Simulation summary

r²SCAN molecular dynamics run on pristine amorphous Al₂O₃ surface, one impact of a neutral 15 eV Ar atom, at normal incidence, lateral offsets 0.79 Å from O (0.6 Å down from the top) and 0.88 Å from Al (1.2 Å down from the top), surface at 0 K (remark: the total energy wasn't well conserved; one trajectory, not a mean; a learned potential made the glass) finished: final kinetic energy of the remaining atoms after 546 fs = 1.97 eV, potential-energy increase ΔEp in the final frame, at 546 fs = 2.10 eV, total energy absorbed by the damping that represents the bulk at the final time of 546 fs = 10.19 eV
r²SCAN molecular dynamics run on low-quartz SiO₂(0001) with 9.7 geminal silanols per square nanometre, in which 9.7 OH per square nanometre have been exchanged for F, one impact of a neutral 50 eV Ar atom, θi = 0°, b = 1.19 Å from F at +1.3 Å and 1.39 Å from Si at 0 Å relative to the top, T_slab = 0 K (remark: one trajectory, not a mean) finished: final kinetic energy of the remaining atoms after 459 fs = 9.03 eV, potential-energy increase ΔEp in the final frame, at 459 fs = 13.89 eV, total energy absorbed by the damping that represents the bulk at the final time of 459 fs = 25.65 eV
r²SCAN molecular dynamics run on β-Si₃N₄(0001) with surface densities of 6.0 nm⁻² for NH₂ and 6.0 nm⁻² for NH, one impact of a neutral 50 eV Ar atom, incident along the normal, on a line that passes 1.55 Å from H 0.1 Å above the top and 0.40 Å from H 0.8 Å below the top, slab at 0 K (remark: one trajectory, not a mean) finished: final kinetic energy of the remaining atoms after 283 fs = 9.46 eV, potential-energy increase ΔEp in the final frame, at 283 fs = 11.72 eV, total energy absorbed by the damping that represents the bulk at the final time of 283 fs = 24.01 eV
r²SCAN molecular dynamics run on initially bare TiN(100), after adding 8.4 Cl per nm², one impact of a neutral 25 eV Ar atom, impinging normally, impact parameters 1.36 Å (Cl, 2.2 Å above the top) and 1.01 Å (N, 0.3 Å below the top), slab 0 K (remark: one trajectory, not a mean) finished: final kinetic energy of the remaining atoms after 257 fs = 7.24 eV, potential-energy increase ΔEp in the final frame, at 257 fs = 9.25 eV, total energy absorbed by the damping that represents the bulk at the final time of 257 fs = 6.16 eV
r²SCAN molecular dynamics run on bare amorphous InGaZnO4, one impact of a neutral 25 eV Cl atom, incident along the normal, on a line that passes 0.86 Å from O 2.0 Å below the top and 1.02 Å from Zn 2.0 Å below the top, slab at 0 K (remark: one trajectory, not a mean; a learned potential made the glass) finished: final kinetic energy of the remaining atoms after 270 fs = 8.61 eV, potential-energy increase ΔEp in the final frame, at 270 fs = 12.36 eV, total energy absorbed by the damping that represents the bulk at the final time of 270 fs = 3.57 eV